VCr₂TiC₂ [P6₃/mmc, #194], cell parameters taken from TiCr₂AlC₂ by PBEsol+DMFT → largest screened d-shell local moment in the paramagnetic phase 0.541 Bohr magnetons, largest instantaneous d-shell moment m_inst 2.036 Bohr magnetons, ratio of the quasiparticle effective mass to the band mass 1.398
Sc2MnFeIr2Al2 [P-4m2] by PBEsol+DMFT → largest screened d-shell local moment in the paramagnetic phase 3.088 Bohr magnetons, largest instantaneous d-shell moment m_inst 3.317 Bohr magnetons
RhFe₂Zr₃ [P4/mmm, #123] by PBEsol+DMFT → largest screened d-shell local moment in the paramagnetic phase 0.509 Bohr magnetons, largest instantaneous d-shell moment m_inst 1.751 Bohr magnetons, ratio of the quasiparticle effective mass to the band mass 1.595
CuYO₃ [R3̄c, #167] by PBEsol+DMFT → largest screened d-shell local moment in the paramagnetic phase 0.131 Bohr magnetons, largest instantaneous d-shell moment m_inst 0.950 Bohr magnetons, ratio of the quasiparticle effective mass to the band mass 1.347
Ru₇Co₃ [C2/m, #12] by PBEsol+DMFT → largest screened d-shell local moment in the paramagnetic phase 0.255 Bohr magnetons, largest instantaneous d-shell moment m_inst 1.578 Bohr magnetons, ratio of the quasiparticle effective mass to the band mass 1.338
Ga₂Co₄Y₂La [C2/m, #12], uniaxial strain ∥ [001]: +0.75% by PBEsol+DMFT → largest screened d-shell local moment in the paramagnetic phase 0.430 Bohr magnetons, largest instantaneous d-shell moment m_inst 1.502 Bohr magnetons, ratio of the quasiparticle effective mass to the band mass 1.548
Rh₅Ir₅Mn₂ [Pmmm, #47], under +4.5% shear between [010] and [100] by PBEsol+DMFT → largest screened d-shell local moment in the paramagnetic phase 2.769 Bohr magnetons, largest instantaneous d-shell moment m_inst 3.183 Bohr magnetons
Al₃RhHg₂ [R3̄m, #166], under an applied pressure of 10 GPa by PBEsol+DMFT → largest screened d-shell local moment in the paramagnetic phase 0.007 Bohr magnetons, largest instantaneous d-shell moment m_inst 1.030 Bohr magnetons, ratio of the quasiparticle effective mass to the band mass 1.020
Co5Fe [Cmmm], on the lattice of Cu5Fe by PBEsol+DMFT → largest screened d-shell local moment in the paramagnetic phase 2.315 Bohr magnetons, largest instantaneous d-shell moment m_inst 2.648 Bohr magnetons
rhombohedral trinickel carbide by PBEsol+DMFT → largest screened d-shell local moment in the paramagnetic phase 0.055 Bohr magnetons, largest instantaneous d-shell moment m_inst 1.051 Bohr magnetons, ratio of the quasiparticle effective mass to the band mass 1.354
anti-CdI2-type dititanium monoxide by PBEsol+DMFT → largest screened d-shell local moment in the paramagnetic phase 0.073 Bohr magnetons, largest instantaneous d-shell moment m_inst 1.575 Bohr magnetons, ratio of the quasiparticle effective mass to the band mass 1.221
MnCo₃ [P6̄m2, #187] by PBEsol+DMFT → largest screened d-shell local moment in the paramagnetic phase 0.556 Bohr magnetons, largest instantaneous d-shell moment m_inst 2.112 Bohr magnetons, ratio of the quasiparticle effective mass to the band mass 1.736
Mg4RhAu [Cmmm] by PBEsol+DMFT → largest screened d-shell local moment in the paramagnetic phase 0.067 Bohr magnetons, largest instantaneous d-shell moment m_inst 0.929 Bohr magnetons, ratio of the quasiparticle effective mass to the band mass 1.048
AgNiCoSb₄ [C2/m, #12] by PBEsol+DMFT → largest screened d-shell local moment in the paramagnetic phase 0.204 Bohr magnetons, largest instantaneous d-shell moment m_inst 1.367 Bohr magnetons, ratio of the quasiparticle effective mass to the band mass 1.220
CuNi₂ [Immm, #71] by PBEsol+DMFT → largest screened d-shell local moment in the paramagnetic phase 0.311 Bohr magnetons, largest instantaneous d-shell moment m_inst 1.015 Bohr magnetons, ratio of the quasiparticle effective mass to the band mass 2.249
MnCrVGe [F4̄3m, #216], uniaxial strain ∥ [110]: -1.2% by PBEsol+DMFT → largest screened d-shell local moment in the paramagnetic phase 0.700 Bohr magnetons, largest instantaneous d-shell moment m_inst 2.072 Bohr magnetons, ratio of the quasiparticle effective mass to the band mass 1.698
NiRh₄Sr₂Sb₃ [P4̄m2, #115] by PBEsol+DMFT → largest screened d-shell local moment in the paramagnetic phase 0.400 Bohr magnetons, largest instantaneous d-shell moment m_inst 1.153 Bohr magnetons, ratio of the quasiparticle effective mass to the band mass 1.496
TaCo6Ti5 [Cmmm], at 20 GPa by PBEsol+DMFT → largest screened d-shell local moment in the paramagnetic phase 0.252 Bohr magnetons, largest instantaneous d-shell moment m_inst 1.632 Bohr magnetons, ratio of the quasiparticle effective mass to the band mass 1.339
PtPd3Ni4 [I4/mmm] by PBEsol+DMFT → largest screened d-shell local moment in the paramagnetic phase 0.488 Bohr magnetons, largest instantaneous d-shell moment m_inst 1.059 Bohr magnetons, ratio of the quasiparticle effective mass to the band mass 2.143
V₃TiSSe₇ [Pm, #6] by PBEsol+DMFT → largest screened d-shell local moment in the paramagnetic phase 0.750 Bohr magnetons, largest instantaneous d-shell moment m_inst 1.883 Bohr magnetons, ratio of the quasiparticle effective mass to the band mass 1.636
SnMnAgTlCl₆ [R3, #146] by PBEsol+DMFT → largest screened d-shell local moment in the paramagnetic phase 4.856 Bohr magnetons, largest instantaneous d-shell moment m_inst 4.871 Bohr magnetons
Ni₂Pt₃Fe₂ [R3m, #160] by PBEsol+DMFT → largest screened d-shell local moment in the paramagnetic phase 2.539 Bohr magnetons, largest instantaneous d-shell moment m_inst 2.782 Bohr magnetons
CuV2O6 [P-1], -2.4% biaxial strain in the (001) plane by PBEsol+DMFT → largest screened d-shell local moment in the paramagnetic phase 0.806 Bohr magnetons, largest instantaneous d-shell moment m_inst 0.934 Bohr magnetons
TiV2CrN4 [Cmmm] by PBEsol+DMFT → largest screened d-shell local moment in the paramagnetic phase 1.814 Bohr magnetons, largest instantaneous d-shell moment m_inst 2.426 Bohr magnetons